Calculated properties

crystal	space group	functional	elastic constant C33 [GPa]	elastic constant C44 [GPa]	elastic constant C66 [GPa]	observed
B2 TiNi	Pm-3m	BLYP	159	36.5	36.5	C44 = 40 GPa (B2)
BIBO (BIBO)	-	r2SCAN+D4	136	18.6	76.1	-